{"formula": "amorphous Al₂O₃ film on a β-Ga₂O₃(2̄01) substrate", "case": "O atom (bonded to 3 Al at 1.74 to 1.90 Å; 2.6 Å from the defect's centre; 4.7 Å into the amorphous Al2O3 from the other interface) at an O vacancy (charge +2; 5.4 Å into the amorphous Al2O3 from the interface) in a stack", "xc": "HSE06 ΔSCF", "remark": "atoms' shifts narrowly missed their lab check; one small model of the interface; the glass has partly ordered; includes a wider rearrangement of the stack; atoms move off their sites", "O 1s BE shift vs. the same atom without the defect [eV]": 0.70}
{"formula": "CNH₂* → CNH* + H* step on the (101) face of Al/Cu-terminated θ-CuAl₂", "xc": "r2SCAN+rVV10//rev-vdW-DF2", "remark": "the same calculation in rev-vdW-DF2 missed its lab check", "forward activation barrier from the adsorbed reactant [eV]": 1.10}
{"formula": "zinc-blende GaAs", "sg": "F-43m", "case": "Cu on Ga's site next to Sn on Ga's site, charge -1, atom: As with 1 Cu at 2.35 Å, 2 Ga at 2.44 Å and 1 Sn at 2.58 Å, 2.3 Å from the defect", "xc": "r2SCAN", "As Bader charge q (ground state) [e]": -0.56, "defect-induced change in the Bader charge on arsenic [e]": 0.11}
{"formula": "In-Zn-O in the amorphous phase (In:Zn at. ratio 1:5)", "case": "O atom (bonded to 4 Zn at 1.95 to 2.00 Å), quenched sample no. 5, free of defects", "xc": "r2SCAN with semicore states", "remark": "such values missed their lab check; a learned potential made the glass", "¹⁷O C_Q [MHz]": 1.16}
{"formula": "ordered Hf₀.₅Zr₀.₅O₂", "sg": "Pc", "case": "W on the Hf site neighboring the O self-interstitial (W_Hf–Oᵢ), polar orthorhombic, layer-by-layer Hf/Zr ordering on (001), defect charge -1, total spin 1/2, defect point group ≈ C1", "xc": "PBEsol on HSE06 geometries", "total hafnium spin population [electrons]": 0.02, "total oxygen spin population [electrons]": 0.23, "total tungsten spin population [electrons]": 0.69, "total zirconium spin population [electrons]": 0.06}
{"formula": "clean Y₂O₃(111), bixbyite (D5_3) structure", "case": "ligand transfer O* + SiF4 → O-SiF3* + F*, which hands F to a top Y atom (originally bonded to 5 O), cell area 1.94 nm²", "xc": "r2SCAN+rVV10", "remark": "the ligand ends on another atom", "product-state F-Y distance between the atoms intended to bond [angstrom]": 4.22, "r(Si–O) for the newly formed bond, product [angstrom]": 1.59}
{"formula": "reconstructed bare monoclinic HfO₂(001) with O then replaced by 2 F at 0.9 per nm²", "case": "recoil ejection of HfF from the surface, HfF (bridging ligands included) given a 23.85 eV kick normal to and out of the surface, 6 Hf-O and 1 F-Hf bonds to the surface, Hf lying 1.42 Å below the top atom, 1.06 nm² lateral cell, 0 K, one MD run", "xc": "r2SCAN molecular dynamics", "ΔPE at 315.27 fs [eV]": 17.84}
{"formula": "polar orthorhombic (Pca21) HfO₂ with Y on 6.25% of the cation sites and Mo on 3.12% of the cation sites", "case": "stress-free cell, one SQS of composition Hf₂₉Y₂MoO₆₄, uniform +P to -P reversal, polar ↔ spacer layers", "xc": "r2SCAN", "remark": "not checked against measurements", "energy offset of the reversed-polarization state from the starting state, without dopant migration [meV per formula unit]": 2.0, "Psp (half the switching charge along c) [μC/cm²]": 51.2}